Calculated properties

## HfAgZn, (10-10) film, about 13 Å thick (on the ordered crystal's own axes), with Cu for the outermost Ag
PBEsol results
mean nearest-neighbor separation: 2.714 Å
thickness between the outermost atoms: 11.36 Å
nearest-neighbour separation between a substitutional atom and the host film: 2.667 Å

## Sc4Sb3AsO12 [R3m]
r2SCAN results
E_f: -2.56 eV atom⁻¹

## BiInTl2Br6 [R3, No. 146], neutral interstitial O, 30-site supercell, all Δμ = 0 relative to the elemental phases
MACE-MPA-0 (machine-learned potential) results
E_f: -1.31 eV

## InFeZr2(1 1 0) [P4/mmm, No. 123], d_slab = 11.1 Å
rMS-RPBEl results
remark: doubtful: it includes the strain energy of another functional's geometry
surface energy: 1.45 J/m^2

## β-potassium silyl
r2SCAN+D4 results
calculated largest energy gap near the Fermi level: 2.759 eV
calculated HOMO-LUMO energy gap ΔEHL: 2.759 eV

## Cu2NiO3 [Pmmn]
HSEsol results
remark: not the ground state
net magnetization: 0.67 μ_B/atom

## Cu2AuMg [P4/mmm, No. 123], neutral Au-site vacancy, 32 atoms per supercell
LDA results
near-Fermi-level density of states (DOS, window half-width ≈ 0.4 eV): 0.293 states/eV per atom

## AsP3 [Cm, No. 8]
r2SCAN+rVV10 results
near-Fermi-level density of states (DOS, window half-width ≈ 0.2 eV): 0.061 states/eV per atom

## chalcopyrite ZnGeP2 [I-42d], Ag substituting for Zn, 1 in 10
PBEsol results
calculated largest energy gap near the Fermi level: 0.939 eV
calculated HOMO-LUMO energy gap ΔEHL: 0.000 eV
experiment: undoped ZnGeP2 (chalcopyrite, I-42d): band gap 2.2 eV (0 K, direct)

## VNbTa2O10 [P-4m2, No. 115]
PET-OMAD-S (machine-learned potential) results
transverse sound velocity vt of the polycrystalline aggregate: 2.909 km s⁻¹
Debye temperature (elastic): 405.6 K

## Rh2Zr, slab cut parallel to the (100) plane, around 11 Å in thickness
PBEsol results
WF: 3.97 eV

## Al6GaN3P4 [R3m, No. 160]
HSEsol results
calculated HOMO-LUMO energy gap ΔEHL: 0.137 eV

## Cd3Sn3WO12 [R3], neutral Cd-on-Sn antisite, 38-atom cell
r2SCAN+D3(BJ) results
total spin magnetic moment of the cell: 2 Bohr magnetons
maximum atom-resolved spin moment: 0.353 Bohr magnetons

## FrGaS2 [C2/c], (100) surface, 10.3 Å film
PBEsol results
calculated E_gap: 2.48 eV

## Rh2CoFeTi8 [I4/mmm, No. 139]
SevenNet-0 (machine-learned potential) results
transverse sound velocity vt of the polycrystalline aggregate: 2.321 km s⁻¹
Debye temperature (elastic): 317.2 K

## RhW [Pmma, No. 51]
PBEsol results
atomic volume: 14.5 Å^3/atom

## MnSr2TeO6(1 0 0) [I4/m, No. 87], d_slab = 11.2 Å
r2SCAN+rVV10 results
remark: not the ground state
net magnetization: 0.40 μ_B/atom

## MgMnRhPt [F-43m]
HSE06 results
net magnetization: 1.20 μ_B/atom

## Mo5W4Zr(1 0 1) [P4/mmm, No. 123], d_slab = 9.3 Å
HSE06 results
calculated E_gap: 0.00 eV

## Sb2Se2Te [R-3m, No. 166]
r2SCAN0 results
calculated largest energy gap near the Fermi level: 1.307 eV
calculated HOMO-LUMO energy gap ΔEHL: 1.307 eV

## HfZnCu2S4 [P-42m, No. 111]
SevenNet-0 (machine-learned potential) results
atomic volume: 20.2 Å^3/atom

## Al3MnBa [Pm-3m, No. 221], Ca-for-Ba substitution, 1/8 substitution
LDA results
near-Fermi-level density of states (DOS, window half-width ≈ 0.4 eV): 0.428 states/eV per atom

## MoVNbHfO6 [R3, No. 146]
HSE06 results
remark: doubtful: the cells may be in different spin or electronic states, so their differences needn't come from the stated change
net magnetization: 0.40 μ_B/atom

## Nb2Ti2CN3 [P4mm, No. 99], S-for-N substitution (site 3 of 3), 1/12 substitution
SG4 results
near-Fermi-level density of states (DOS, window half-width ≈ 0.4 eV): 0.444 states/eV per atom

## AlCdAsSe(11-20) [R3m, No. 160], d_slab = 4.1 Å
HSE06 results
CBM depth below vacuum: 3.27 eV

## Co5MoTi6(0 1 0) [Cmmm, No. 65], d_slab = 18.8 Å
HSE06 results
near-Fermi-level density of states (DOS, window half-width ≈ 0.2 eV): 0.502 states/eV per atom

## Bi2UO6(11-20) [P-3m1, No. 164], d_slab = 7.7 Å
r2SCAN+D4 results
VBM depth below vacuum: 5.48 eV

## Li4Sr3Si2N6 [C2/m], neutral Li vacancy, 45-atom cell, from the pure elements
PET-OMat-S (machine-learned potential) results
E_f: 1.50 eV

## Co2YSi2 [I4/mmm, No. 139], neutral Co antisite on the Si site, 25 atoms per supercell
LDA results
near-Fermi-level density of states (DOS, window half-width ≈ 0.4 eV): 0.701 states/eV per atom

## Ga2AgRh2 [P4/mbm, No. 127], neutral Ag-site vacancy, 30-site supercell, all Δμ = 0 relative to the elemental phases
PBEsol results
remark: doubtful: a reported test of magnetic order or of stability may not show what is said of it
E_f: 0.31 eV

## Ti6CSb2(1 1 1) [Fm-3m, No. 225], d_slab = 9.6 Å
r2SCAN+D3(BJ)+SOC results
near-Fermi-level density of states (DOS, window half-width ≈ 0.2 eV): 1.099 states/eV per atom

## copper tetraiodomercurate [P-42m, No. 111], neutral Hg antisite on the I site, 28-site supercell, all Δμ = 0 relative to the elemental phases
r2SCAN results
E_f: 1.66 eV